First-principles data

At the r²SCAN level, Pb2SnZnSe4 [Pm] (on the lattice of Pb2SnZnS4) shows a calculated band gap of 0.8 eV. At the r²SCAN level, InO [I4/mmm] shows a calculated band gap of 1.1 eV. According to HSE12, MgPtSn [F-43m] has a calculated band gap of 0.0 eV. At the SCAN level, Sn2HgMgAs2P2 [C2] shows a calculated band gap of 0.3 eV. At the r²SCAN level, CaBaOSe [P63mc] (lattice parameters set to BaCaOS values) shows a calculated band gap of 3.7 eV. According to HISS+SOC, WSnS2Se2 [Cm] has a calculated band gap of 0.0 eV. At the SCAN0 level, CuLiAuPSe4 [I-4] (+1.5% strain along the [001] axis, no transverse cell relaxation) shows a calculated band gap of 2.3 eV. According to r²SCAN, half-Heusler RuZrTe (+2.4% strain along the [111] axis, no transverse cell relaxation) has a calculated band gap of 1.2 eV. At the BEEF-vdW level, ordered Ta0.75Nb0.25Se2 [R-3m] shows a calculated band gap of 0.0 eV. At the DFT-LDA level, TiHf2S6 [P-3m1] (ε_biax = -1% in the (0001) plane) shows a calculated band gap of 0.3 eV. According to DD-RSH-CAM, WY6O12 [R-3] (under uniaxial strain of +1.2% in the [0001] direction) has a calculated band gap of 6.0 eV. According to GGA-PBEsol, chalcopyrite zinc tin nitride (pressurized to 7.5 GPa) (remark: doubtful: the gap is so narrow that the bands may be crossed or inverted) has a calculated band gap of 0.1 eV.